At the r2SCAN+rVV10 level, TeS [#1] shows an elastic constant (C24) of -5.5 GPa, an elastic constant (C25) of 0.0 GPa, an elastic constant (C26) of 0.0 GPa, an elastic constant (C34) of -3.0 GPa, an elastic constant (C35) of -1.3 GPa and an elastic constant (C36) of -0.8 GPa.